Calculated properties

Q: What does HSE06 hybrid DFT give for orthorhombic Pt-Cu compound Pt₂Cu₇ (#71)?
A: The energy of formation is -0.06 eV per atom.

Task: estimate the DFT (PBEsol) result for orthorhombic CuAlS₂ (copper aluminum sulfide) (#31).
Answer: energy of formation -0.75 eV per atom